Calculated properties

Crystal, Space group, Case, experiment, Functional, Remark, Result
HfMo2N3, P-6m2, +3% biaxial strain in the (10-10) plane, -, PET-OMat-S (machine-learned potential), -, strain energy 35.98 meV/atom; direction-averaged in-plane stress σip (positive for tension) 17.65 GPa
YPtBi, F-43m, -4.5% biaxial strain in the (111) plane, -, DFT-PBEsol, without LO-TO splitting, ω_max(Γ) 183 1/cm
Al₂Ga₃N₅, Imm2, -, -, DFT-PBE, -, electron effective mass 0.23 m_0
GaAuO₂, P3m1, -, -, PBE+D3(BJ), -, volume per atom 13.5 Å^3/atom
Si₅C₃Ge₂, I4̄m2, 6 GPa, -, GFN1-xTB (tight binding), doubtful: the gap is so narrow that the bands may be crossed or inverted, calculated smallest valence-to-conduction band gap at the same k-point 0.360 eV
zinc-blende GaAs, F-43m, -, "Knoop hardness 750 kgf/mm² (cubic, 298 K), longitudinal speed of sound 5.15 km/s (acoustic velocity for backward Brillouin scattering), transverse speed of sound 3.35 km/s (single crystal, 300 K, piezoelectrically active shear mode), Debye temperature 362 K (273.2 K, calorimetric)", DFT-PBE, -, empirically estimated Vickers hardness 5.980 GPa; longitudinal sound speed in the polycrystalline material 4.790 km/s; isotropic aggregate VS 2.813 km/s; θD^el 321.9 K
TiZrHfGeO₈, I4̄, +2% biaxial strain parallel to (001), -, DFT-PBE, -, strain energy 11.19 meV/atom; direction-averaged in-plane stress σip (positive for tension) 8.382 GPa
Si₅Ge₃Sn₂, R3m, 0.5 GPa, -, DFT-PBEsol, -, "near-Fermi-level density of states (DOS, window half-width ≈ 0.2 eV) 0.195 states/eV per atom"